BaV2Sb2 [P4/mbm]; DFT (r2SCAN); total magnetic moment per atom 0.0 μB/atom
Cu$_{9}$Ta$_{10}$F$_{60}$ [P-1]; r²SCAN+U (remark: the magnetic order is undecided); total magnetic moment per atom 0.0 μB/atom
ScGe$_{2}$ [Cmcm]; DFT (r2SCAN); density 5.72 g/cm³; cohesion energy 4.50 eV/atom; N(E$_{F}$) 0.37 per eV per atom
Ta$_{2}$SbO$_{7}$ [Pna2$_{1}$]; r²SCAN+rVV10; formation energy per atom -2.7 eV/atom
Mn5Fe5Si6 [Amm2], (100) surface; DFT (r2SCAN); surface energy σ 1.9 J/m²
CaAs$_{2}$ [C2/m]; DFT (r2SCAN); calculated energy gap 0.0 eV
VSi2P4 [R3m]; DFT (r2SCAN); shear modulus 28 GPa; Young's modulus (Y) 68 GPa
Cu2CoTiS4 [I-42m]; DFT (r2SCAN); calculated energy gap 0.4 eV
NiGe$_{2}$O$_{5}$ [P-1]; hybrid DFT (HSE06) (remark: the magnetic order is undecided); total magnetic moment per atom 0.0 μB/atom
BaMg$_{2}$P$_{2}$ [Pnma]; HSEsol; formation energy per atom -1.0 eV/atom
LiInTe2 [P-4m2]; AMSET (on r²SCAN's bands); μ$_{e}$ in the photovoltaic cell 198.4 cm² V⁻¹ s⁻¹; μ$_{h}$ in the photovoltaic cell 38.6 cm² V⁻¹ s⁻¹
KCN [P1]; DFT (r2SCAN); density 1.63 g/cm³; energy above the convex hull of competing phases 170 meV atom⁻¹; cohesion energy 4.75 eV/atom [observed: KCN (cubic, Fm-3m): density 1.52 g/cm³ (298 K)]
YSnVS$_{5}$ [P2$_{1}$/m]; r²SCAN+rVV10; density 4.22 g/cm³; energy above the convex hull of competing phases 119 meV atom⁻¹; cohesion energy 4.74 eV/atom; N(E$_{F}$) 0.23 per eV per atom
NbVTe$_{2}$ [P2/c]; r²SCAN+rVV10; formation energy per atom -0.4 eV/atom
Y$_{2}$MgCo$_{5}$Ni$_{4}$ [R3m]; DFT (r2SCAN); density 7.30 g/cm³; energy above the convex hull of competing phases 39 meV atom⁻¹; cohesion energy 4.53 eV/atom; N(E$_{F}$) 0.86 per eV per atom
HfRuTaO$_{7}$ [P2/c]; r²SCAN+rVV10; calculated energy gap 0.4 eV
LiBC$_{2}$O$_{6}$ (001) [C2]; DFT (r2SCAN); E$_{vac}$ − E$_{VBM}$ 7.7 eV
ScGaSb2 [Pnma]; r²SCAN+rVV10; formation energy per atom -0.5 eV/atom
NiTiB$_{6}$N$_{6}$F$_{6}$ [P312]; r²SCAN+rVV10; volume 10 Å³ per atom
MgW$_{2}$MoN$_{6}$ [Cmcm]; DFT (r2SCAN); formation energy per atom -0.3 eV/atom
HfGeF8 [Cmmm]; r²SCAN+rVV10; total magnetic moment per atom 0.0 μB/atom
CoO$_{2}$H [Pbcn]; r²SCAN+rVV10; formation energy per atom -1.3 eV/atom
WRe$_{3}$N [P6$_{3}$mc]; DFT (r2SCAN); shear modulus 174 GPa; Young's modulus (Y) 454 GPa
Os$_{3}$O$_{5}$(OH) [Pmn2$_{1}$]; DFT (r2SCAN); total magnetic moment per atom 0.0 μB/atom